DFT results

DFT-LDA run on C40 CrSi2, Sn on the Si site, substituted fraction x = 1/18 (remark: doubtful: it includes the strain energy of another functional's geometry) finished: ΔE_sub = 2.55 eV
DFT (PBEsol) run on LaY2AlO6 (space group #146), Sr on the Y site (site 1 of 2), substituted fraction x = 1/6 finished: ΔE_sub = 4.18 eV
TPSS run on SrCuSb (space group P63/mmc), Sn substituting for Sb, 1 in 8 (remark: doubtful: it includes the strain energy of another functional's geometry) finished: ΔE_sub = 0.81 eV
DFT (PBEsol) run on CoSi2 (space group #166), Pt on the Co site, (111)-oriented, in-plane biaxial strain of -1%, 1 of 8 sites doped finished: ΔE_sub = 0.37 eV
DFT-LDA run on MoSSe (space group #187), Bi on the Mo site (next to 6 S), substituted fraction x = 1/8 (remark: doubtful: it includes the strain energy of another functional's geometry) finished: ΔE_sub = 5.66 eV
DFT (PBE) run on BeBr2 (space group P3121), Al substituting for Be, 1 in 9 finished: ΔE_sub = 1.37 eV
PET-OMat-S (machine-learned potential) run on MgMn2Te3 (space group #164), Bi on the Mn site (next to 1 Mg, 1 Mn and 6 Te), substituted fraction x = 1/12 finished: ΔE_sub = 0.60 eV
PBE+D3(BJ) run on Sn4S5Se3 (space group #1), Sb on the Se site (site 1 of 3), substituted fraction x = 1/6 finished: ΔE_sub = 1.46 eV
SCAN run on Pt4GeSi (space group #12), Ga on the Si site, substituted fraction x = 1/4 (remark: doubtful: it includes the strain energy of another functional's geometry) finished: ΔE_sub = 0.77 eV
r2SCAN+D3(BJ) run on w-BN (space group #186), O on the N site, substituted fraction x = 1/18 (remark: doubtful: it includes the strain energy of another functional's geometry) finished: ΔE_sub = 3.51 eV
DFT (PBEsol) run on GeSiS4 (space group #82), Bi on the Si site, substituted fraction x = 1/5 (remark: doubtful: it includes the strain energy of another functional's geometry) finished: ΔE_sub = 2.84 eV
r2SCAN meta-GGA run on Pt5PdSi3 (space group C2), Au substituting for Pd, 1 in 4 (remark: doubtful: it includes the strain energy of another functional's geometry) finished: ΔE_sub = 1.35 eV
DFT-LDA run on TiSTe, Cl on the Te site in a sheet, substituted fraction x = 1/12 (remark: doubtful: it includes the strain energy of another functional's geometry) finished: ΔE_sub = -1.54 eV
DFT (PBE) run on NbCrAlC (space group P63mc), Ge substituting for C, 1 in 8 (remark: doubtful: it includes the strain energy of another functional's geometry) finished: ΔE_sub = 2.88 eV
MACE-MPA-0 (machine-learned potential) run on LiGaTe2 (space group #160), Ti on the Ga site, substituted fraction x = 1/7 finished: ΔE_sub = -0.34 eV
PET-OMat-S (machine-learned potential) run on Sn2Si3Ge5 (space group #8), Ga on the Sn site (site 1 of 2), substituted fraction x = 1/6 finished: ΔE_sub = -0.21 eV